crystal, case, method, remark, "molecular E_ads, negative for exothermic adsorption [eV]"
a-Al2O3 with an OH site density of 7.2 sites/nm², "GaCl3 adsorbed on a full inhibitor layer of (dimethylamino)trimethylsilane (bound by SiMe3(NMe2) + H* → SiC3H9* + C2H7N; 2.7 per nm²), less one molecule per cell,, 1.11 nm² supercell", HSE06-D3(BJ)//r²SCAN+rVV10, not checked against measurements; one patch of a glass that a learned potential made; the slab has a lower form, -2.27